Simulation summary

We ran transition-state theory on optB88-vdW//r²SCAN+rVV10 on the reaction Cl* + AsH3 → AsH2* + HCl on Si0.5Ge0.5(100)-(2×1) slab with one Cl adsorbed on each atom of the surface dimers (1.22 nm² supercell, gas pressure 10 Pa) (remark: r2SCAN+rVV10 missed its lab check on sticking probabilities; one random arrangement of the alloy) and found that its Arrhenius activation energy of the reaction from the adsorbed state (250 °C) is 1.01 eV, its log10 of the rate constant of the reaction from the adsorbed state in s⁻¹ (250 °C) is 1.1, its log10 of the reverse rate constant in s⁻¹ (250 °C) is 7.4 and its log10 of the reaction probability per collision (250 °C) is -11.8. We ran RPBE//rev-vdW-DF2 on the reaction AlH(N(CH3)3)* → Al(N(CH3)3)* + H* on Rh(111) (remark: this method puts whole depositions too far uphill) and found that its reaction energy (each species adsorbed separately) is -0.08 eV. When a complex of a substitutional aluminum impurity at the gallium site and a missing oxygen atom (AlGa–VO) in InGaZnO4 in P2/m, no. 10 (cation-ordered model, O sublattice site surrounded by 2 Ga + 2 Zn at 1.99 Å on average, spin moment 1 μB at charge +1 and 0 μB at charge 0, higher-energy local minimum at charge +1) is calculated with r²SCAN + one-dimensional multiphonon theory with HSE06 coupling (remark: one charge is never the lowest (negative U); the pair isn't bound at some charges; near or past the s-wave limit, so it only shows fast capture; such values missed their lab check badly, and real capture can be far faster), the direct multiphonon capture cross-section at 300 K (electron capture at charge +1) is 5.1e-13 cm². When adsorbed CF3C(O)CC(CF)O on Cu(111) is calculated with rev-vdW-DF2 (remark: this method missed its lab check), the formation energy (against H2O(g), CH4(g), HF(g) and H2(g)) is 10.93 eV. When the band of the antisymmetric Ru-O stretch of O bonded to three Ru (8 modes per cell) on Ru(0001), with a quarter layer of O in hcp hollows (2×2) (simulation cell of 1.0 nm²) is calculated with PBEsol, the mean length of the stretching bonds is 1.995 Å. When H in place of one Si atom 0.6 Å below the Si-terminated C54-TiSi2(111) surface (axes a < b < c, H sits at the side of the vacancy, whose formation is included) is calculated with BEEF-vdW on rescaled rev-vdW-DF2 geometries (remark: the same calculation in rev-vdW-DF2 missed its lab check on pure metals; the clean surface is partly reconstructed), the substitution energy (H taken from gaseous ½ H2, Si returned to solid Si) is 0.91 eV and the segregation energy (from the like site 4.4 Å deep, negative if this site is favored) is -1.18 eV. When the aqueous equilibrium [Ga(NH3)2(H2O)4]³⁺ ⇌ [Ga(NH3)2(OH)(H2O)3]²⁺ + H⁺ is calculated with PBE0-D3(BJ)/SMD//B3LYP-D4 with 12 explicit outer waters (remark: the same calculation in ωB97M-V/SMD missed its lab check; the method's mean absolute error on like measurements is 2.2 log units), the pKa at 25 °C is 1.5. We ran PBE0-D3(BJ)/SMD//B3LYP-D4 on the aqueous cleavage of the B-O bond of B(OH)2-OSi(OH)3 (a cluster model of borosilicate glass) by NH2OH (by its O) (3 added explicit waters, c(etchant) = 1 mol/L, along the associative path) (remark: this method missed its lab check) and found that its Gibbs energy of the product complex relative to the separated reactants (25 °C) is 6.0 kJ/mol. When an O atom (in C2F3O2; bonded to C) of reacted CF3COOH (split into C2F3O2 (on Si) and H (on N)) on amorphous Si3N4 with 4.3 NH2 and 4.3 NH per nm² (coverage 0.86 per nm²) is calculated with r²SCAN+rVV10 (remark: one small patch, and a learned potential made the glass; the surface is metastable, as it has a lower form; other products may be lower), the bond length O-C is 1.20 Å and the height above the adsorbate-free surface's top heavy atom is 1.1 Å. We ran HSE06 + transition-state theory with a kT/h prefactor on an O vacancy near the interface of amorphous Al2O3 on bixbyite In2O3(001) (7.3 Å into the bixbyite In2O3 from interface 1, total charge +1, reaction: H in the O vacancy → the vacancy + H on a nearby anion) (remark: one path at one site in one model; not checked against measurements) and found that its log10 of the zero-point-corrected forward rate per second (at 125 °C) is -7.7, its log10 of the zero-point-corrected forward rate per second (at 400 °C) is 0.9, its log10 of the zero-point-corrected reverse rate per second (at 125 °C) is 5.2 and its log10 of the zero-point-corrected reverse rate per second (at 400 °C) is 8.6. We ran r2SCAN on an O atom (bonded to 4 In; 3.83 Å from the defect) at interstitial H (charge +1; as a hydroxyl; nearest metals Zn at 2.4 Å, Zn at 2.6 Å, In at 2.6 Å, In at 2.8 Å and In at 3.0 Å) in a-In-Zn-O (cation ratio In:Zn = 1:1) (remark: such values missed their lab check; a learned potential made the glass; the sign means little, as η is near 1) and found that its quadrupole coupling C_Q of ¹⁷O is -1.88 MHz and its field-gradient asymmetry η is 0.94. We ran DD-r²SCAN on a substitutional tellurium impurity at the oxygen site (TeO) in monoclinic HfO2 (3-fold Hf-coordinated O site, mean distance 2.08 Å, total magnetic moment 0 μB for q = +2 and 1 μB for q = +1) (remark: it has rearranged away from the named sites; a lower electronic state was found; one charge is never the lowest (negative U); such barriers missed their lab check, and real ones can be far lower) and found that its Marcus capture barrier (electron capture at charge +2) is 0.25 eV. We ran r²SCAN+rVV10 on polar Pca2₁ ZrO2 with cation-site Sc and anion-site F fractions of 3.12% and 1.56% respectively (fully relaxed, one Zr31ScO63F SQS, uniform switching through the tetragonal P4_2/nmc structure) and found that its mean travel of the anions relative to the cations is 0.571 Å and its effective charge of an anion over its travel is -1.93 e. When an O atom (bonded to 3 Hf at 2.08 to 2.39 Å; 5.2 Å into the amorphous HfO2 from the SiO2/HfO2 interface nearest the channel's upper face) in a stack of (110) silicon with HfO2 over an interlayer of SiO2 is calculated with PBEsol ΔSCF on HSE06 geometries (remark: atoms' shifts narrowly missed their lab check; one small model of the interface; includes this model's interface dipole), the core-level O 1s binding-energy shift (relative to the mean line inside the amorphous SiO2 on the channel's upper face) is -1.60 eV, the initial-state part of the O 1s shift (relative to the mean line inside the amorphous SiO2 on the channel's upper face) is -0.23 eV and the final-state (screening) part of the O 1s shift (relative to the mean line inside the amorphous SiO2 on the channel's upper face) is -1.37 eV. We ran HSE06 on r²SCAN geometries on an In atom (with a share of the trapped electrons; neighbours O at 2.12, 2.14, 2.15 and 2.21 Å; nearest metal In at 2.90 Å; 1.83 Å from the defect) at an O vacancy (charge 0; the missing O was bonded to 2 In and 1 Ga; nearest metals In at 1.7 Å, In at 1.8 Å, Ga at 2.2 Å, In at 3.6 Å and Zn at 3.8 Å) in amorphous In-Ga-Zn oxide (In:Ga:Zn = 10:1:1) (remark: such values missed their lab check, which had only other elements; a learned potential made the glass; it may ionize in a larger cell) and found that its quadrupole coupling C_Q of ¹¹⁵In is 173 MHz and its field-gradient asymmetry η is 0.54. We ran r²SCAN+rVV10 on the etch step (*O)2SiF2 + CF4(g) → (*O)SiF3 + *OCF3 (CF4 breaking the Si-O back bond; once the site has reacted with 1 HF) on α-cristobalite SiO2(101) with a surface F concentration of 4.9 × 10¹⁴ atoms/cm² (in-plane cell area of 1.63 nm²) (remark: this method missed its lab check on barriers) and found that its activation barrier (from the adsorbed state) is 3.26 eV, its transition-state energy (relative to the separated reactants) is 3.00 eV, its reverse barrier is 2.56 eV and its overall barrier (largest rise from any state to a later one) is 3.26 eV. We ran ωB97M-V//PBE0-D3(BJ) on the gas-phase reaction Zn(SiH3)Cl → Zn(SiH3) + Cl and found that its bond dissociation enthalpy at 298 K is 451.4 kJ/mol, its Gibbs energy of reaction at 298 K and 1 bar is 411 kJ/mol, its Gibbs energy of reaction at 500 K and 1 bar is 382 kJ/mol and its Gibbs energy of reaction at 700 K and 1 bar is 353 kJ/mol. When single Fe atom on unsupported graphene with one V_C point defect (at the top of the penetration barrier) is calculated with r²SCAN+rVV10 (remark: an electronic state is unsure), the distance from the sheet's mid-plane is 0.19 Å, the Bader charge of Fe is 0.80 e, the shortest Fe-C distance is 1.68 Å and the deformation energy of the sheet is 1.55 eV. When the gas-phase dissociation InMe2(NMe3)⁻ → InMe2⁻ + NMe3 is calculated with ωB97M-V//ωB97X-D3(BJ) (remark: not checked against measurements), the dissociation energy at 0 K is 0.28 eV. When gaseous GeMeCl3⁻ (doublet, anion of: trichloro(methyl)germane) is calculated with ωB97X-D3(BJ), the largest Cl-Ge-Cl angle is 151 degrees. When the gas-phase dissociation Mg(tBu)Cl → MgCl + tBu is calculated with CCSD(T)//ωB97X-D3(BJ) (remark: not checked against measurements), the bond dissociation energy at 0 K is 2.14 eV. We ran r²SCAN on HSE06 geometries on copper on a lattice site (CuSi) in Si (charge -2, spin 1/2, about Cs symmetry, nucleus: Cu with 4 Si at 2.27 to 2.31 Å, part of the defect, 2.31 Å from the atom with the most spin) (remark: not checked against measurements) and found that its quadrupole coupling eQVzz/h of ⁶³Cu is -47.7 MHz. When the gas-phase dissociative ionization e⁻ + SiF4(NHMe2) → SiF4⁺ + HNMe2 + 2 e⁻ is calculated with ωB97M-V//ωB97X-D3(BJ) (remark: not checked against measurements), the thermochemical threshold energy at 0 K is 15.67 eV. When HCHO* → CH2* + O* on the Al-terminated Al3Ta(110) surface is calculated with harmonic transition-state theory on r²SCAN+rVV10//rev-vdW-DF2 (remark: the same calculation in rev-vdW-DF2 missed its lab check on barriers), the log10 of the forward rate constant in s⁻¹ (200 °C) is 10.5, the log10 of the forward rate constant in s⁻¹ (300 °C) is 11.0, the log10 of the forward rate constant in s⁻¹ (400 °C) is 11.4, the log10 of the backward rate constant in s⁻¹ (300 °C, per site at unit coverages) is -2.7 and the log10 of the reaction probability per collision from the gas (300 °C) is 0.0. We ran r²SCAN-D4/SMD//B3LYP-D4 on the aqueous cleavage of the Ti-N bond of Ti(OH)3-NHTi(OH)3 (a cluster model of the oxidised surface of a nitride of Ti) by HO2⁻ (keeping its O-O bond) (3 further explicit waters, etchant at 1 mol/L, a path on which the metal first binds the new group) (remark: this method missed its lab check; the change with temperature is unreliable; a lower path may exist; the metal has fewer neighbors than in many solids, so may react far more easily than its film; the metal may hold too few waters; ωB97M-V's barriers on metals are below measured ones; forms with a further bridge, which can be much lower, were left out) and found that its log10 of the Eyring rate per bond in s⁻¹ (80 °C, 1 mol/L of etchant) is 8.2. When nitrogen incorporated in place of oxygen in an amorphous oxide of In, Ga and Zn in the atomic ratio 2:1:1 (in place of an O atom that was bonded to two Zn (1.92, 2.02 Å) and two In (2.09, 2.15 Å)) is calculated with r2SCAN (remark: a learned potential made the glass; not checked against measurements, and a related check on crystals missed; one site in one model), the transition level above valence band (+1/-1) is 0.51 eV. We ran r²SCAN on HSE06 geometries on antisite arsenic on the gallium sublattice (AsGa) in GaAs (charge +1, spin 1/2, about Td symmetry, nucleus: As with 4 Ga at 2.45 to 2.46 Å, 3.94 Å from the atom with the most spin, mean of 12 alike) and found that its quadrupole coupling eQVzz/h of ⁷⁵As is 9.32 MHz and its net spin on the atom (in its Voronoi cell) is 0.010 electrons. When the TaSi2/O/TaSi2 stack ((0001)-oriented C40 leads, 6.7 O atoms/nm²) (bottom-up layer sequence, 0° between close-packed rows) is calculated with r2SCAN (remark: an idealized interface; a lower structure may exist), the mean Bader charge of the interlayer's O atoms is -1.55 e, the shortest O-Si distance is 1.70 Å and the shortest O-Ta distance is 2.01 Å. We ran r2SCAN on an O atom (bonded to 4 Zn; 3.27 Å from the defect) at interstitial H (charge -1; as a hydroxyl; nearest metals Zn at 2.2 Å, Zn at 2.3 Å, In at 2.5 Å, Zn at 2.7 Å and Zn at 2.9 Å) in a-InGaZnO (In:Ga:Zn = 1:1:4) (remark: not checked against measurements; a learned potential made the glass; metals trap two of the electrons, and in HSE06 such forms are almost never as stable as charge +1; includes a lasting rearrangement of the glass; without the cell's charged background, about 0.2 eV higher per unit of positive charge; with the core hole its sign may differ) and found that its initial-state O 1s binding-energy shift (relative to its element's mean in the defect-free film) is 0.01 eV and its initial-state O 1s binding-energy shift (relative to the same atom without the defect) is 0.16 eV. We ran scalar-relativistic Hartree-Fock on an isolated neutral Li–Be atom pair (pair energy minus the sum of the isolated-atom energies, lowest state found) (remark: not checked against measurements) and found that its interaction energy (0.05 Å apart) is 2668.5 eV, its interaction energy (0.07 Å apart) is 1735.0 eV, its interaction energy (0.1 Å apart) is 1071.0 eV, its interaction energy (0.125 Å apart) is 781.1 eV, its interaction energy (0.15 Å apart) is 598.1 eV and its interaction energy (0.2 Å apart) is 384.3 eV. When the first intermediate in the aqueous cleavage of the Si-O bond of Si(OH)F2-OSiH3 (a cluster model of SiO2) by HF2⁻ with NH4⁺ (3 further explicit waters, etchant at 1 mol/L, its parts already together, associative path; at this point: adduct) is calculated with B3LYP-D4/C-PCM, the Si-O distance (bond to the leaving group) is 1.669 Å. When an isolated neutral Kr–I atom pair (best candidate found for the electronic ground state) is calculated with scalar-relativistic r²SCAN, the highest occupied orbital energy (3.5 Å apart) is -6.88 eV.